First-principles data

compound & case & functional & remark & result \\
\hline
removal of one bromine atom from an isolated SbCl$_{2}$Br molecule to leave SbCl$_{2}$ & - & CCSD(T)//ωB97X-D3(BJ) & not checked against measurements & ΔE$_{diss}$(0 K) 2.77 eV \\
amorphous indium gallium zinc oxide with an atomic ratio of In:Ga:Zn = 2:1:1 & O atom (neighbours Zn at 1.92 Å (which has 4 O), In at 2.03 Å (6 O), In at 2.13 Å (6 O); 3.4 Å from the defect) at an O vacancy (charge 0; the missing O was bonded to 2 In and 2 Zn; nearest metals In at 1.3 Å, In at 1.8 Å, Zn at 2.3 Å, Zn at 2.7 Å and Ga at 3.5 Å), 1 eV broadening, energy scale calibrated to ZnO's measured peak & r²SCAN with a full core hole & such values missed their lab check; a learned potential made the glass; includes a lasting rearrangement of the glass & O K-edge absorption threshold (taken at a cross-section of 0.25 Mb) 531.52 eV; O K-edge XAS centroid (528–548 eV) 538.41 eV; energy of the 1st of 3 peaks in the oxygen K-edge X-ray absorption spectrum 533.3 eV; energy of the 2nd of 3 maxima in the oxygen K-edge X-ray absorption spectrum 539.1 eV; O K-edge photoabsorption peak location (no. 3 of 3) 544.9 eV \\
amorphous Ga-Zn mixed oxide with a molar Ga-to-Zn ratio of 1:1 & O atom (bonded to 1 Ga and 2 Zn; 2.89 Å from the defect) at interstitial H (charge -1; as H on metal; nearest metals Ga at 1.6 Å, Zn at 2.4 Å, Ga at 3.0 Å, Ga at 3.2 Å and Zn at 3.3 Å) & HSE06 on r²SCAN geometries & such values missed their lab check; a learned potential made the glass; usually not the lowest form at this charge & ¹⁷O QCC (C_Q) 2.55 MHz \\
a-TiO$_{2}$ with a surface OH coverage of 4.1 per nm² & reaction [C4H9S]* + TiCl4 → Cl* + [C4H9S]TiCl3 at a full inhibitor layer of butanethiol (bound by BuSH + OH* → C4H9S* + H2O; 2.7 per nm²), 1.46 nm² cell & optB88-vdW//r²SCAN+rVV10 & not checked against measurements; in the adsorbed product the ligand only bridges to the surface; one patch of a glass that a learned potential made & reaction energy from the separated reactants to the adsorbed products -1.16 eV \\